DFT results

GGA-PBEsol run on monoclinic Ga2Mn2Sc2C in C2/m, (001)-plane biaxial strain: -1.6% finished: volume = 13.9 Å³ per atom
mBJ run on monoclinic ordered Sn0.75Si0.25SSe in P2/m finished: mean electron mass = 0.46 electron masses